First-principles data

* benzotriazole adsorbed on diamond(100)-(2×1), with one H on each dimer atom, coverage 0.99 × 10¹⁴ cm⁻², molecular state: RPBE-D3//r2SCAN+rVV10 (remark: not checked against measurements) E_ads (negative for stable adsorption) -0.52 eV
* SiH4 adsorbed on fluorinated monoclinic HfO2(001) with 7.6 bridging F per nm², coverage 0.95 × 10¹⁴ cm⁻², molecular state: r2SCAN+rVV10 (remark: not checked against measurements; one of several forms of this termination; the surface is metastable, as it has a lower form) E_ads (negative for stable adsorption) -0.45 eV
* ZrCl4 adsorbed on α-quartz SiO2(0001) with 9.7 geminal silanols per nm², coverage 0.70 per nm², intact: r2SCAN+rVV10 (remark: this method missed its lab check) E_ads (negative for stable adsorption) -1.18 eV
* H2(ads) on H-precovered Ru(0001) with an H areal density of 7.9 × 10^14 cm⁻², supercell area of 1.02 nm²: rev-vdW-DF2 (remark: this method missed its lab check on clean surfaces) adsorption energy (negative values indicate binding) -0.53 eV
* thiophene adsorbed on bare NiAl(110), coverage 1.08 × 10¹⁴ cm⁻², molecular state: vdW-DF2 (remark: the same calculation in r2SCAN+rVV10 missed its lab check) E_ads (negative for stable adsorption) 0.44 eV
* HCl(ads) on O-precovered Mo(110) with an O areal density of 10.7 × 10^14 cm⁻², supercell area of 1.12 nm²: RPBE//rev-vdW-DF2 (remark: the same calculation in rev-vdW-DF2 missed its lab check on clean surfaces; an adsorbed state may be short-lived; the layer has a lower arrangement that the search missed) adsorption energy (negative values indicate binding) -0.07 eV
* Si2Cl6 adsorbed on Si-terminated CoSi2(111) precovered with 2.0 Co(Cp) per nm², 1.49 nm² cell: RPBE//rev-vdW-DF2 (remark: the same calculation in rev-vdW-DF2 missed its lab check on clean surfaces) adsorption energy (negative values indicate binding) 0.44 eV
* pyridine adsorbed on Si(100)-(2×1), with one H on each dimer atom, coverage 0.85 × 10¹⁴ cm⁻², molecular state: r2SCAN+rVV10 (remark: not checked against measurements) E_ads (negative for stable adsorption) -0.30 eV
* Mo(CO)6 on OH-terminated 4H-SiC(0001), all top-layer Si dangling bonds capped by OH, coverage 1.02 × 10¹⁴ cm⁻², molecular state: RPBE-D3//r2SCAN+rVV10 (remark: not checked against measurements; an idealized termination) E_ads (negative for stable adsorption) -0.38 eV
* octafluorocyclobutane adsorbed on bare Ir(111), coverage 0.98 × 10¹⁴ cm⁻², molecular state: r2SCAN+rVV10 (remark: this method missed its lab check) E_ads (negative for stable adsorption) -0.46 eV
* CH2 adsorbed on hydroxylated monoclinic ZrO2(-111), with 4.5 bridging OH per nm², coverage 0.75 per nm², intact: RPBE-D3//r2SCAN+rVV10 (remark: not checked against measurements) E_ads (negative for stable adsorption) -2.59 eV
* COS adsorbed on bare TiN(100), coverage 0.86 per nm², intact: rev-vdW-DF2 (remark: the same calculation in r2SCAN+rVV10 missed its lab check) E_ads (negative for stable adsorption) -1.27 eV
* BH2N(C(CH3)(NCH(CH3)2))(CH(CH3)2) adsorbed on the Cu(111) surface: rev-vdW-DF2 (remark: this method missed its lab check) adsorption energy (negative values indicate binding) -1.06 eV, formation energy ΔEf with respect to gaseous BH3, NH3, CH4 and H2 4.15 eV
* TiCl4 adsorbed on fluorinated rutile GeO2(110), with 5.6 terminal F and 5.6 bridging F per nm², coverage 0.93 per nm², intact: RPBE-D3//r2SCAN+rVV10 (remark: not checked against measurements; depends on the slab's thickness) E_ads (negative for stable adsorption) -0.33 eV
* Ni(Me-amd)2 adsorbed on Si-terminated NiSi2(111), Me-amd: N,N'-dimethylacetamidinate: rev-vdW-DF2 (remark: this method missed its lab check) adsorption energy (negative values indicate binding) -3.96 eV, formation energy referenced to solid Ni and gas-phase CH4, NH3 and H2 6.48 eV
* SiMe3(NHSiMe3) adsorbed on bare anatase TiO2(101), coverage 0.52 × 10¹⁴ cm⁻², molecular state: ωB97M-V//r2SCAN+rVV10 (remark: not checked against measurements) E_ads (negative for stable adsorption) -1.19 eV
* SiF4 adsorbed on Ge(100)-(2×1), with one Cl on each dimer atom, coverage 0.78 per nm², intact: HSE06-D3//r2SCAN+rVV10 (remark: not checked against measurements) E_ads (negative for stable adsorption) -0.18 eV
* CO adsorbed on bare C54-TiSi2(001), coverage 0.64 per nm², intact: RPA@PBEsol//r2SCAN+rVV10 (remark: not checked against measurements; the thin slab distorts; the surface is metastable, as it has a lower form) E_ads (negative for stable adsorption) -1.26 eV
* SiCl4 adsorbed on fluorinated β-Ga2O3(010) with 2.9 terminal and 8.7 bridging F per nm², coverage 0.73 × 10¹⁴ cm⁻², molecular state: ωB97M-V//r2SCAN+rVV10 (remark: not checked against measurements; the surface is metastable, as it has a lower form; at best metastable, as a reacted form is lower in r2SCAN+rVV10) E_ads (negative for stable adsorption) -0.73 eV
* SiFI3* on the Si-terminated hexagonal MoSi2(10-11) surface: rev-vdW-DF2 (remark: this method missed its lab check) adsorption energy (negative values indicate binding) -0.69 eV, formation energy ΔEf with respect to gaseous HF, SiH4, HI and H2 -3.86 eV
* HCOOH adsorbed on bare β-Mo2N(001), coverage 0.69 per nm², intact: r2SCAN+rVV10 (remark: this method missed its lab check; the surface is metastable, as it has a lower form) E_ads (negative for stable adsorption) -1.96 eV
* adsorbed CH3 on Hf/N-terminated HfN(100): RPBE//rev-vdW-DF2 (remark: the same calculation in rev-vdW-DF2 missed its lab check; the program warned about an electronic state) adsorption energy (negative values indicate binding) -2.18 eV, formation energy ΔEf with respect to gaseous CH4 and H2 0.19 eV
* cyclo[CH2CH2CH2CHCH] adsorbed on Ni(111): RPBE//rev-vdW-DF2 (remark: the same calculation in rev-vdW-DF2 missed its lab check) adsorption energy (negative values indicate binding) 0.19 eV, formation energy ΔEf with respect to gaseous CH4 and H2 5.56 eV
* tBuOH adsorbed on bare α-Al2O3(0001), coverage 0.73 × 10¹⁴ cm⁻², molecular state: ωB97M-V//r2SCAN+rVV10 E_ads (negative for stable adsorption) -1.89 eV
* atomic F adsorbed on clean W(110), surface concentration 0.88E14 cm-2: r2SCAN+rVV10 (remark: this method missed its lab check) E_ads (negative for stable adsorption) -4.99 eV, energy of adsorption from half an isolated F2 molecule -4.13 eV
* NH3 at the β-Si3N4(0001) surface with Cl and NH densities of 6.0 and 6.0 per nm², coverage 0.67 × 10¹⁴ cm⁻², molecular state: CCSD(T)-corrected RPA+rSE//r2SCAN+rVV10 (remark: not checked against measurements) E_ads (negative for stable adsorption) -0.17 eV